Simulation summary

At the mBEEF level, the (0001) surface of Ir3Al4 [R-3m] (20.2 Å film) shows a near-Fermi-level density of states (DOS, window half-width ≈ 0.2 eV) of 0.437 states/eV per atom.